Calculated properties

According to r2SCAN, Na3Ca3AlP4 (P6_3mc) has an electron effective mass in the ab plane of 0.46 m₀ and a c-axis electron effective mass of 0.56 m₀.